{"compound": "fluorite calcium difluoride", "system": "+1% uniaxial strain along [001]", "method": "PBE+D2", "average ε∞": 2.281, "experiment": "unstrained CaF2 (Fm-3m): electronic permittivity = 2.056 (at visible frequencies)"}
{"compound": "matlockite (PbFCl)", "space_group": "P4/nmm", "system": "-3% biaxial strain in the (001) plane", "method": "GLLB-SC", "CBM effective mass [m_0]": 0.53}